When an O atom (bonded to 2 In and 2 Zn; 2.92 Å from the defect) at interstitial H (charge -1; as a hydroxyl; nearest metals Zn at 2.5 Å, Zn at 2.5 Å, Zn at 2.6 Å, Ga at 2.7 Å and In at 2.8 Å) in amorphous In-Ga-Zn-O (In:Ga:Zn = 1:1:2) is calculated with LAK on r2SCAN geometries (remark: such values missed their lab check; a learned potential made the glass; metals trap two of the electrons, and in HSE06 such forms are almost never as stable as charge +1; includes a lasting rearrangement of the glass), the quadrupole coupling C_Q of ¹⁷O is 3.71 MHz.

We ran PBEsol on Ba1 Sn2 Zn2 (#129) (cell and coordinates from the r²SCAN meta-GGA) and found that its ballistic conductance per area (across the (001) plane) is 0.136 ×10¹⁵ S/m², its ballistic conductance per area (across the (100) plane) is 0.413 ×10¹⁵ S/m², its ballistic conductance per area (across the (110) plane) is 0.373 ×10¹⁵ S/m², its ballistic conductance per area (across the (101) plane) is 0.391 ×10¹⁵ S/m² and its ballistic conductance per area (across the (111) plane) is 0.364 ×10¹⁵ S/m².

We ran r2SCAN+rVV10 on the reaction Si-O + H2O → Si-OH + H-O of one molecule with one Si-O bond in non-crystalline ZrSiO$_4$ (for cleavage of one 1.62 Å bond chosen for its low final-state energy, with attack on Si bound to 4 O and the leaving O bridging 1 Si and 2 Zr at 90° and 171° to the cleaved bond) (remark: barely checked against measurements; a learned potential made the glass; other bonds change too; probably about 0.2 eV too low, to judge by coupled cluster on molecules; the search is unsure in glasses with a metal; includes the molecule's move from another atom, where it may react more easily; the attacked bond doesn't fully break; a higher saddle may lie on the way) and found that its activation barrier (from the molecule's lowest state beside the bond) is 0.93 eV.

We ran ωB97M-V//ωB97X-D3(BJ) on gaseous TaClBr2⁻ (quartet, anion of: dibromochlorotantalum) and found that its electronic energy of the doublet relative to the quartet is 0.21 eV.

When an adlayer of acac on Ni-terminated δ-Ni2Si(100) (axes b < a < c) (1.05 nm² cell, acac: acetylacetonate) is calculated with r2SCAN+rVV10//rev-vdW-DF2 (remark: not checked against measurements), the mean formation energy per adsorbate (1.0 per nm², against CH4(g), H2O(g) and H2(g)) is 4.49 eV, the mean formation energy per adsorbate (1.9 per nm², against CH4(g), H2O(g) and H2(g)) is 4.40 eV, the mean formation energy per adsorbate (2.9 per nm², against CH4(g), H2O(g) and H2(g)) is 4.74 eV and the mean formation energy per adsorbate (3.8 per nm², against CH4(g), H2O(g) and H2(g)) is 4.95 eV.

We ran HSE06 on r2SCAN geometries on an In atom (bonded to 5 O; to 6 O without the defect; 2.58 Å from the defect) at an O vacancy holding one H (charge +1; as H on metal; the missing O was bonded to 1 In, 1 Ga and 1 Zn; nearest metals Zn at 1.7 Å, Ga at 2.0 Å, In at 2.6 Å, Ga at 3.1 Å and Ga at 3.2 Å) in amorphous In-Ga-Zn-O (In:Ga:Zn = 1:3:2) (remark: such values missed their lab check, which had only other elements; a learned potential made the glass) and found that its quadrupole coupling C_Q of ¹¹⁵In is -157 MHz.

When tetragonal-phase (P4mm) PbTiO$_3$(001) with SrO-terminated SrNbO$_3$(001) top and bottom contacts shorted together (thickness 17 cation planes, terminated by TiO$_2$, SrNbO$_3$ in the cubic perovskite structure strained to match the ferroelectric, abrupt junctions, single-domain state) is calculated with r2SCAN+rVV10 (remark: not checked against measurements; sensitive to the k-mesh; carriers spilled into the film in r2SCAN+rVV10, so barriers and fields reflect a pinned band edge, not the interface), the out-of-plane electric field in the film (negative if it opposes the polarization) is -1.6 MV/cm.

When the complex formed by C on the O site and a vacancy on the O sublattice (C$_{O}$–V$_{O}$) in baddeleyite (ZrO$_2$) (charge-state-specific ground-state geometry) is calculated with HSE06 (remark: not checked against measurements), the relaxation volume (charge -1, Fermi level at the valence band top) is 4.4 Å³ and the relaxation volume (charge -1, Fermi level at the conduction band bottom) is 5.0 Å³.

We ran ωB97M-V/SMD//B3LYP-D4 on the aqueous cleavage of the Si-N bond of SiF2-NH in the ring SiF2NH(SiH2NH)2 (a cluster model of silicon nitride) by HF (3 further explicit waters, etchant at 1 mol/L, associative path) (remark: this method missed its lab check; ωB97M-V's Si-N barriers are far below those from measured etch rates) and found that its gas-phase electronic part of the Gibbs energy barrier at 25 °C is -1.3 kJ/mol, its continuum solvation part of the Gibbs energy barrier at 25 °C is -8.8 kJ/mol, its zero-point part of the Gibbs energy barrier at 25 °C is 5.0 kJ/mol, its thermal enthalpy part of the Gibbs energy barrier at 25 °C is -0.7 kJ/mol and its entropic (-TΔS) part of the Gibbs energy barrier at 25 °C is 55.0 kJ/mol.

We ran r2SCAN + T-matrix and Boltzmann transport on In on Ga's site in wurtzite GaN (P63mc) (neutral, 1e20 defects/cm³) (remark: this method missed its lab check) and found that its mean phonon-defect scattering rate (1 THz) is 0.038 ns⁻¹, its mean phonon-defect scattering rate (1.5 THz) is 0.25 ns⁻¹, its mean phonon-defect scattering rate (2 THz) is 1.1 ns⁻¹, its mean phonon-defect scattering rate (3 THz) is 22 ns⁻¹, its mean phonon-defect scattering rate (4 THz) is 87 ns⁻¹ and its mean phonon-defect scattering rate (6 THz) is 27 ns⁻¹.

We ran CCSD(T)//ωB97X-D3(BJ) on the reaction MoOCl(NH$_2$)(g) + e⁻ → MoCl(NH$_2$)(g) + O⁻(g) (remark: not checked against measurements; some of this molecule's thresholds have a large triples correction; a ground state's spin is unsure) and found that its thermochemical threshold energy at 0 K is 5.21 eV.

We ran B2GP-PLYP-D3(BJ)//ωB97X-D3(BJ) on the gas-phase electron–GaBr$_3$(C$_2$H$_4$) collision process yielding the GaBr$_2$(C$_2$H$_4$)⁺ fragment ion, a neutral Br atom and 2 free electrons (remark: not checked against measurements) and found that its thermochemical threshold energy at 0 K is 10.43 eV.

We ran r2SCAN on tetragonal WSi2 (I4/mmm) (r2SCAN structure) and found that its product ρλ of resistivity and mean free path (constant mean free path, along a) is 55.2 ×10⁻¹⁶ Ω m², its product ρλ of resistivity and mean free path (constant mean free path, along c) is 45.2 ×10⁻¹⁶ Ω m² and its product ρλ of resistivity and mean free path (constant mean free path, from the conductivity's mean over directions) is 51.4 ×10⁻¹⁶ Ω m².

We ran RPBE-D3//r2SCAN+rVV10 on WF$_6$/r-SnO$_2$(110) (clean) (not dissociated, surface concentration 0.78E14 cm-2) (remark: not checked against measurements; partly dissociated, with a bond stretched by over 18%; depends on the slab's thickness) and found that its adsorption energy (negative if bound) is -0.78 eV.

When a C atom (bonded to 3 H and N; one of 6 alike) of intact adsorbed HfCp(NMe2)3 on bare Ru(0001) slab (surface concentration Γ = 0.99 nm⁻²) is calculated with RPBE ΔSCF on r2SCAN+rVV10 geometries (remark: its lab check passed, but had no case like this), the core-level C 1s binding energy (from the Fermi level, calibrated to one measured line) is 285.52 eV.

We ran harmonic transition-state theory on RPBE//rev-vdW-DF2 on the dissociation of adsorbed CH$_3$NH into adsorbed CH$_3$N and H on Mo(110) and found that its log10 of the forward rate constant in s⁻¹ (200 °C) is 10.2, its log10 of the forward rate constant in s⁻¹ (300 °C) is 10.7, its log10 of the forward rate constant in s⁻¹ (400 °C) is 11.1 and its log10 of the backward rate constant in s⁻¹ (300 °C, per site at unit coverages) is 0.9.